DFT results

Compound & Theory & Shortest interatomic distance across the interface [angstrom] & Interfacial dipole [eV] \\
\hline
Pt (110) deposited on CaI$_{2}$ (0001) & r2SCAN+rVV10 & 2.63 & 1.15 \\